DFT results

SrCaF4 (P4/mmm), superlattice with a 3 + 3 repeat / HSE06 / volume: 15.0 Å³/atom
CuPtCo2O4 (P2/m), 1 + 1 superlattice / SevenNet-l3i5 (machine-learned potential) / bulk modulus B0: 94 GPa
Cu3Au-type Pd3Sn / r²SCAN / formation enthalpy: -0.51 eV/atom
silicon (P43212) / HSE06 / calculated band gap: 1.70 eV; vs expt.: Si (diamond, Fd-3m): band gap = 1.11 eV (298 K)
Co2AgSn (P4/mmm) / MS0 / net magnetic moment μ: 0.73 μ_B/atom
CsScO2 (R-3m) / PBEsol+U / bulk modulus B0: 103 GPa
Ag2ScInS4 (I-4), superlattice with a 1 + 1 repeat / HSE06 / density: 4.246 g/cc / average nearest-neighbor distance: 2.488 Å / a: 5.861 Å / c: 11.47 Å / average bond length from In to its 4 closest atoms: 2.468 Å / average bond length from Sc to its 4 closest atoms: 2.454 Å
Ca2SiGeO6 (Fm-3m), 1 + 1 superlattice / MACE-MPA-0 (machine-learned potential) / bulk modulus B0: 179 GPa
Y4PTeSe2 (P2/m) / r²SCAN / calculated band gap: 0.00 eV
Y2SnGe (Amm2), superlattice with a 3 + 3 repeat / HSE06 / formation enthalpy: -0.92 eV/atom
LaFeGe (P4/nmm) / PBEsol / formation enthalpy: -0.54 eV/atom
V4C2SnGe (P-6m2), superlattice with a 1 + 1 repeat / HSE06 / calculated band gap: 0.00 eV
Sn2SeS (Pm), superlattice with a 1 + 1 repeat / r2SCAN+rVV10 / effective mass of electrons: 0.19 m_e
Ru2NiPt8Au (Pmm2), superlattice with a 1 + 1 repeat / HISS / calculated band gap: 0.00 eV
ZnSnAsP (I212121), superlattice with a 1 + 1 repeat / HSE06 / calculated band gap: 1.18 eV
HfSnPb (Amm2), superlattice with a 1 + 1 repeat / PBEsol / volume: 23.3 Å³/atom
Pt2Ge2TeSe (P21), superlattice with a 2 + 2 repeat / PET-MAD-S 1.6 (machine-learned potential) / Debye temperature from elastic wave velocities: 310.0 K
MgCd2Ga (Cmcm) / SG4 (remark: doubtful: it includes the strain energy of another functional's geometry) / formation enthalpy: -0.05 eV/atom
rock-salt zinc sulfide / WC / D(E) averaged from about 0.4 eV below to about 0.4 eV above EF: 0.279 states/eV per atom
Al2SeSBr2 (Pm) / r2SCAN+D3(BJ) / formation enthalpy: -1.29 eV/atom
Cd4CoCu3 (P4/mmm) / HSE06 / calculated band gap: 0.00 eV
MgCdS2 (I-42d) / HSE06 / density: 3.472 g/cc / average nearest-neighbor distance: 2.474 Å / a: 5.766 Å / c: 11.56 Å / average bond length from Cd to its 4 closest atoms: 2.551 Å
K6OSeS (P-3m1), superlattice with a 2 + 2 repeat / CAM-B3LYP / calculated band gap: 5.71 eV
YSn (Cmcm) / HSE06 / volume: 27.4 Å³/atom